First-principles data

| Formula | Space group | System | Theory | Result |
|---|---|---|---|---|
| Zn26SnTe27 | Cm, No. 8 | no spin | r2SCAN+rVV10 | calculated band gap 1.01 eV |
| YVRu2 | P4/mmm, No. 123 | - | r2SCAN | density 8.69 g/cm³; energy above competing phases 84 meV/atom; cohesive energy 5.61 eV/atom; states at Fermi level 0.65 per eV per atom |
| Ca4Ni3O8(O2)2 | P-1, No. 2 | face: (0 0 1) | r2SCAN+U+rVV10 | mean surface energy of the equilibrium shape 1.23 J/m²; share of the equilibrium shape on its main form of face 13 %; flatness of the equilibrium shape 1.04; elongation of the equilibrium shape 1.12; sphericity of the equilibrium shape 0.94; formation energy of a 5 nm particle -1.627 eV per atom |
| MgPd2As | Pnma, No. 62 | (201) facet | r2SCAN | work function 4.58 eV |
| PdRhTe3 | P6_3mc, No. 186 | - | r2SCAN+rVV10 | net moment 0.00 μB/atom |
| MoAs2Te2 | P3m1, No. 156 | - | optB86b-vdW | density 6.53 g/cm³; energy above competing phases 27 meV/atom |
| SiHSeF | Pm, No. 6 | (101) facet | r2SCAN+rVV10 | surface energy 0.14 J/m2 |
| Pb3GeO5 | Pmc21 | - | r2SCAN | energy of formation -1.43 eV/atom |
| NaTiSiSb | P4/nmm, No. 129 | - | r2SCAN+rVV10 | density 4.22 g/cm³; cohesive energy 3.84 eV/atom; states at Fermi level 0.406 per eV per atom |
| YPaAs3 | P4/nmm, No. 129 | - | r2SCAN | volume 22.9 Å³/atom |
| Ta2WC3 | R-3m | (01-18) surface | r2SCAN | surface energy 3.00 J/m2 |
| MgNiPt3O8 | R-3m | - | r2SCAN+U | shear modulus 56 GPa; Young's modulus 141 GPa |
| ordered LiGa0.25Al0.75O2 | C2, No. 5 | - | r2SCAN | energy of formation -2.77 eV/atom |
| WNiPt | Pmmn, No. 59 | - | r2SCAN | density 17.64 g/cm³; cohesive energy 6.27 eV/atom; states at Fermi level 0.57 per eV per atom |
| Pt2Si3 | P-6m2, No. 187 | - | r2SCAN | net moment 0.00 μB/atom |
| RbTaSb2 | C2/c, No. 15 | - | r2SCAN | bulk modulus 16 GPa |
| LuAlF6 | R-3 | (10-11) surface | r2SCAN | surface energy 1.02 J/m2 |
| YThO3I | P-3m1 | - | r2SCAN | net moment 0.00 μB/atom |
| La2TiO5 | C2/c, No. 15 | - | HSE06 | energy of formation -3.50 eV/atom |
| ZrIn | Cmcm, No. 63 | (001) facet | PBEsol | work function 3.97 eV |
| RhBi6 | R-3m, No. 166 | - | r2SCAN+rVV10 | energy of formation 0.00 eV/atom |
| Ba3Ca(PF6)8 | Fmm2 | - | HSE06+D3 | net moment 0.00 μB/atom |
| FeHfO3 | Pnma, No. 62 | - | r2SCAN+U | bulk modulus 137 GPa |
| Co2FeN3 | Imm2 | - | r2SCAN | largest atomic moment 0.99 μB; magnetisation 0.32 T; size of the spin polarisation at Fermi level 23 % |
| Ag2ScAlSi4O12 | C2, No. 5 | - | HSE06 | calculated least direct gap 4.74 eV; calculated band gap with spin-orbit coupling 4.65 eV; density 4.42 g/cm³; energy above competing phases 43 meV/atom |
| ordered Hf0.5Zr0.5NiGe | P-4m2, No. 115 | - | HSE06 | calculated least direct gap 0.77 eV; calculated band gap with spin-orbit coupling 0.73 eV |
| Zn2Ni(BF4)2F6 | R-3, No. 148 | - | DD-RSH-CAM with spin-orbit coupling | calculated excess of the least direct gap over the band gap by DD-RSH-CAM 0.00 eV |
| ordered Na0.5Li1.5RhO3 | C2/m, No. 12 | (021) facet | r2SCAN | work function 4.45 eV |
| Fe8AuAl | P4/mmm, No. 123 | - | r2SCAN | density 8.86 g/cm³; energy above competing phases 32 meV/atom; cohesive energy 4.49 eV/atom; states at Fermi level 0.51 per eV per atom |
| Ag7CrO12 | F-43m, No. 216 | (331) facet, no spin | r2SCAN | surface energy 0.66 J/m2 |
| Ba3GaSe5 | C2/m, No. 12 | - | r2SCAN+rVV10 | shear modulus 14 GPa; Young's modulus 38 GPa |
| Ca2AlZr3N4 | P6_3/mmc, No. 194 | - | r2SCAN | bulk modulus 134 GPa |